Calculated properties

Co (space group Fm-3m), substitutional Zn atom by RPBE → local magnetic moment on the solute atom -0.1 μ_B, difference in total spin moment between the defective and perfect supercells, M(defect) − M(perfect) -2.4 μ_B